DFT results

r²SCAN predicts that Bi3 Si1 Zr5 (P63/mcm, No. 193) has an absorption cross section per unit volume of a small sphere in water from 400 to 700 nm of 15 μm²/μm³ and an absorption cross section per unit volume of a small sphere in water from 700 to 1350 nm of 4.1 μm²/μm³.
r²SCAN predicts that B3 Mo1 Zr1 (Cmcm, No. 63) has an absorption cross section per unit volume of a small sphere in water from 400 to 700 nm of 13 μm²/μm³ and an absorption cross section per unit volume of a small sphere in water from 700 to 1350 nm of 4.5 μm²/μm³.
r²SCAN predicts that Mg1 Ni2 Y6 (Immm, No. 71) has an absorption cross section per unit volume of a small sphere in water from 400 to 700 nm of 19 μm²/μm³ and an absorption cross section per unit volume of a small sphere in water from 700 to 1350 nm of 5.6 μm²/μm³.
r²SCAN predicts that Ag6 Al5 (P1, No. 1) has an absorption cross section per unit volume of a small sphere in water from 400 to 700 nm of 13 μm²/μm³ and an absorption cross section per unit volume of a small sphere in water from 700 to 1350 nm of 2.2 μm²/μm³.
r²SCAN predicts that Hf3 N1 Pd1 (Cmcm, No. 63) has an absorption cross section per unit volume of a small sphere in water from 400 to 700 nm of 20 μm²/μm³ and an absorption cross section per unit volume of a small sphere in water from 700 to 1350 nm of 5.1 μm²/μm³.
r²SCAN predicts that Ir4Ga3Al (P4/mmm) has an absorption cross section per unit volume of a small sphere in water from 400 to 700 nm of 14 μm²/μm³ and an absorption cross section per unit volume of a small sphere in water from 700 to 1350 nm of 6.0 μm²/μm³.